Simulation summary

the aqueous cleavage of the Si-N bond of Si(NH2)3-NHSiH3 (a cluster model of silicon nitride) by HF with H3PO4, 3 further explicit waters, etchant at 1 mol/L, its parts already together, associative path | B3LYP-D4/C-PCM (remark: this method missed its lab check; probably overstates the barrier, as another protonated group would leave first; a deeper minimum may come first, from which it would be higher; ωB97M-V's Si-N barriers are far below those from measured etch rates) | increase in Gibbs energy at 25 °C across the pair of points setting the barrier in ωB97M-V: 41.5 kJ mol⁻¹
the aqueous cleavage of the Hf-O bond of Hf(OH)3-OHf(OH)3 (a cluster model of HfO2) by F⁻, 4 further explicit waters, etchant at 1 mol/L, a path on which the metal first binds the new group | B3LYP-D4/C-PCM (remark: this method missed its lab check; the metal has fewer neighbors than in many solids, so may react far more easily than its film; the metal may hold too few waters; ωB97M-V's barriers on metals are below measured ones; forms with a further bridge, which can be much lower, were left out) | increase in Gibbs energy at 25 °C across the pair of points setting the barrier in ωB97M-V: 61.3 kJ mol⁻¹
wet-chemical oxidation of the Ge–Ge bond in the germanium model Ge(GeH3)3-GeH3 with aqueous H2O2 as the oxidant, +3 explicit H2O, 1 M etchant, 1-step oxidation | B3LYP-D4/C-PCM (remark: this method missed its lab check; ωB97M-V's barriers for Ge and SiGe are far above those from measured etch rates) | increase in Gibbs energy at 25 °C across the pair of points setting the barrier in ωB97M-V: 166.5 kJ mol⁻¹
cleavage of the Si-N bond in Si(NHSiH3)(NH2)2-NH2 (Si3N4 cluster model) by aqueous F⁻ in the presence of NH4⁺, 1 M pre-complexed etchant, +3 explicit H2O, associative route | B3LYP-D4/C-PCM (remark: this method missed its lab check; ωB97M-V's Si-N barriers are far below those from measured etch rates) | increase in Gibbs energy at 25 °C across the pair of points setting the barrier in ωB97M-V: 53.0 kJ mol⁻¹
aqueous cleavage of the Si-H bond of Si(CH3)3-H (a cluster model of hydrogen-rich SiC or SiCO) by F⁻, with 3 extra explicit water molecules and 1 M etchant, via an associative route | B3LYP-D4/C-PCM (remark: this method missed its lab check) | increase in Gibbs energy at 25 °C across the pair of points setting the barrier in ωB97M-V: 129.2 kJ mol⁻¹
cleavage of the Si-N bond in Si(OH)3-NHSi(OH)3 (Si3N4 cluster model) by aqueous F⁻ in the presence of NH4⁺, 1 M pre-complexed etchant, +3 explicit H2O, associative route | B3LYP-D4/C-PCM (remark: this method missed its lab check; ωB97M-V's Si-N barriers are far below those from measured etch rates) | increase in Gibbs energy at 25 °C across the pair of points setting the barrier in ωB97M-V: 53.3 kJ mol⁻¹
aqueous-phase scission of the silicon–oxygen bond in Si(OH)3-OSi(OH)2F (a molecular model for SiO2) by H3PO4, with 3 extra explicit water molecules and 1 M etchant, via an associative route | B3LYP-D4/C-PCM (remark: this method missed its lab check) | increase in Gibbs energy at 25 °C across the pair of points setting the barrier in ωB97M-V: 60.2 kJ mol⁻¹
the aqueous cleavage of the Si-O bond of Si(CH3)(OH)2-OSiH3 (a cluster model of a low-k organosilicate) by F⁻, 6 further explicit waters, etchant at 1 mol/L, associative path | B3LYP-D4/C-PCM (remark: this method missed its lab check) | increase in Gibbs energy at 25 °C across the pair of points setting the barrier in ωB97M-V: 66.9 kJ mol⁻¹
Ti-N bond-breaking reaction in wet etching of an oxidized titanium nitride surface (modeled as the cluster TiF3-NH2) by aqueous H3PO4, 3 extra explicit H2O, [etchant] = 1 M, incoming ligand coordinates to the metal first | B3LYP-D4/C-PCM (remark: this method missed its lab check; the metal has fewer neighbors than in many solids, so may react far more easily than its film; the metal may hold too few waters; ωB97M-V's barriers on metals are below measured ones) | increase in Gibbs energy at 25 °C across the pair of points setting the barrier in ωB97M-V: 47.1 kJ mol⁻¹
rupture of the Si–N bond of Si(NHSiH3)F2-NHSiH3 (a molecular model of silicon nitride) by the OH⁻ anion together with the N(CH3)4⁺ cation in water, 1 M pre-complexed etchant, +3 explicit H2O, associative route | B3LYP-D4/C-PCM (remark: this method missed its lab check; ωB97M-V's Si-N barriers are far below those from measured etch rates) | increase in Gibbs energy at 25 °C across the pair of points setting the barrier in ωB97M-V: 48.4 kJ mol⁻¹
Si–O bond hydrolysis of Si(OH)F2-OH in water, associative route in pure H₂O, 3 explicit waters in addition to the reactants | B3LYP-D4/C-PCM (remark: this method missed its lab check) | increase in Gibbs energy at 25 °C across the pair of points setting the barrier in ωB97M-V: 23.9 kJ mol⁻¹
the aqueous cleavage of the Si-Si bond of Si(OH)3-Si(SiH3)3 (a cluster model of silicon) by OH⁻, 3 further explicit waters, etchant at 1 mol/L, associative path | B3LYP-D4/C-PCM (remark: this method missed its lab check) | increase in Gibbs energy at 25 °C across the pair of points setting the barrier in ωB97M-V: 66.8 kJ mol⁻¹
aqueous cleavage of the Si-Si bond of SiH(OSiH3)(SiH3)-SiH3 (a cluster model of silicon's native oxide) by F⁻ with NH4⁺, 1 M pre-complexed etchant, +3 explicit H2O, associative route | B3LYP-D4/C-PCM (remark: this method missed its lab check) | increase in Gibbs energy at 25 °C across the pair of points setting the barrier in ωB97M-V: 91.6 kJ mol⁻¹
the aqueous cleavage of the Si-N bond of Si(OH)3-NHSi(NH2)3 (a cluster model of silicon nitride) by HF with H3O⁺, 3 further explicit waters, etchant at 1 mol/L, its parts already together, associative path | B3LYP-D4/C-PCM (remark: this method missed its lab check; ωB97M-V's Si-N barriers are far below those from measured etch rates) | increase in Gibbs energy at 25 °C across the pair of points setting the barrier in ωB97M-V: 57.7 kJ mol⁻¹
aqueous-phase oxidation of the germanium–silicon bond in Ge(OH)3-SiH3 (a model cluster for SiGe) using H2O2 as the oxidant along with HF, 1 mol dm⁻³ preassociated etchant, 3 further water molecules treated explicitly, oxidation in more than one elementary step | B3LYP-D4/C-PCM (remark: this method missed its lab check; ωB97M-V's barriers for Ge and SiGe are far above those from measured etch rates) | increase in Gibbs energy at 25 °C across the pair of points setting the barrier in ωB97M-V: 71.3 kJ mol⁻¹
hydrolysis of the Si–N bond in the silicon nitride cluster model SiF3-NHSiH3 by water in aqueous solution, no added explicit water, 1 mol L⁻¹ etchant, associative reaction path | B3LYP-D4/C-PCM (remark: this method missed its lab check; ωB97M-V's Si-N barriers are far below those from measured etch rates) | increase in Gibbs energy at 25 °C across the pair of points setting the barrier in ωB97M-V: 110.0 kJ mol⁻¹
cleavage of the Zr-O bond in Zr(OSiH3)2(OH)-OSiH3 (a model cluster for Zr silicate) by aqueous H3PO4, 3 extra explicit H2O, [etchant] = 1 M, incoming ligand coordinates to the metal first | B3LYP-D4/C-PCM (remark: this method missed its lab check; the metal has fewer neighbors than in many solids, so may react far more easily than its film; the metal may hold too few waters; ωB97M-V's barriers on metals are below measured ones; forms with a further bridge, which can be much lower, were left out) | increase in Gibbs energy at 25 °C across the pair of points setting the barrier in ωB97M-V: 58.6 kJ mol⁻¹
aqueous cleavage of the Hf-O bond of Hf(OH)3-OAl(OH)2(H2O) (a cluster model of doped or mixed HfO2) by F⁻, 3 extra explicit H2O, [etchant] = 1 M, incoming ligand coordinates to the metal first | B3LYP-D4/C-PCM (remark: this method missed its lab check; the metal has fewer neighbors than in many solids, so may react far more easily than its film; the metal may hold too few waters; ωB97M-V's barriers on metals are below measured ones; forms with a further bridge, which can be much lower, were left out) | increase in Gibbs energy at 25 °C across the pair of points setting the barrier in ωB97M-V: 59.0 kJ mol⁻¹
Si-C oxidation in Si(OSiH3)2(OH)-CH3 (carbon-doped oxide low-k cluster model) by H2O2 with F⁻, aqueous, 1 mol dm⁻³ preassociated etchant, 3 further water molecules treated explicitly, oxidation in more than one elementary step | B3LYP-D4/C-PCM (remark: this method missed its lab check) | increase in Gibbs energy at 25 °C across the pair of points setting the barrier in ωB97M-V: 146.5 kJ mol⁻¹
attack of two HF molecules in water that cleaves the Si–O bond of Si(OSiH3)2(OH)-OH (a molecular model of SiO2), 1 M pre-complexed etchant, +3 explicit H2O, associative route | B3LYP-D4/C-PCM (remark: this method missed its lab check) | increase in Gibbs energy at 25 °C across the pair of points setting the barrier in ωB97M-V: 66.8 kJ mol⁻¹
Si–H bond breaking in the silicon cluster model Si(SiH3)F2–H by the HF2⁻ anion and NH4⁺ cation in aqueous solution, 1 M pre-complexed etchant, +3 explicit H2O, associative route | B3LYP-D4/C-PCM (remark: this method missed its lab check) | increase in Gibbs energy at 25 °C across the pair of points setting the barrier in ωB97M-V: 52.3 kJ mol⁻¹
H3O⁺-mediated acid hydrolysis of Si(OH)3-F at the silicon–fluorine bond in aqueous media, with 4 extra explicit water molecules and 1 M etchant, via an associative route | B3LYP-D4/C-PCM (remark: this method missed its lab check; probably too high, as the hydronium must stay beside the bond) | increase in Gibbs energy at 25 °C across the pair of points setting the barrier in ωB97M-V: 84.3 kJ mol⁻¹
Si–O bond hydrolysis of Si(OH)3-OH in water, associative route in pure H₂O, 4 explicit waters in addition to the reactants | B3LYP-D4/C-PCM (remark: this method missed its lab check) | increase in Gibbs energy at 25 °C across the pair of points setting the barrier in ωB97M-V: 88.7 kJ mol⁻¹
aqueous cleavage of the Ge-Ge bond of Ge(OGeH3)2(GeH3)-GeH3 (a cluster model of germanium under its native oxide) by F⁻, direct mechanism with no adduct intermediate, 3 additional explicit waters, etchant concentration 1 mol/L | B3LYP-D4/C-PCM (remark: this method missed its lab check; ωB97M-V's barriers for Ge and SiGe are far above those from measured etch rates) | increase in Gibbs energy at 25 °C across the pair of points setting the barrier in ωB97M-V: 137.3 kJ mol⁻¹
breaking of the Si-H bond of Si(OH)3-H by OH⁻ ions accompanied by N(CH3)4⁺ in aqueous solution, 1 M pre-complexed etchant, +3 explicit H2O, associative route | B3LYP-D4/C-PCM (remark: this method missed its lab check; B3LYP-D4 and ωB97M-V disagree, so the saddle may be misplaced) | increase in Gibbs energy at 25 °C across the pair of points setting the barrier in ωB97M-V: 82.6 kJ mol⁻¹
Si-Si bond cleavage in SiH(SiH3)2-SiH3 (a cluster model of silicon) by HF2⁻ in aqueous solution, with 2 extra explicit water molecules and 1 M etchant, via an associative route | B3LYP-D4/C-PCM (remark: this method missed its lab check) | increase in Gibbs energy at 25 °C across the pair of points setting the barrier in ωB97M-V: 117.5 kJ mol⁻¹
the aqueous cleavage of the Sc-O bond of Sc(OH)F(H2O)-OSc(OH)2(H2O) (a cluster model of Sc2O3) by OH⁻, 3 further explicit waters, etchant at 1 mol/L, hydrolysis | B3LYP-D4/C-PCM (remark: this method missed its lab check; the metal has fewer neighbors than in many solids, so may react far more easily than its film; the metal may hold too few waters; ωB97M-V's barriers on metals are below measured ones; forms with a further bridge, which can be much lower, were left out) | increase in Gibbs energy at 25 °C across the pair of points setting the barrier in ωB97M-V: 36.7 kJ mol⁻¹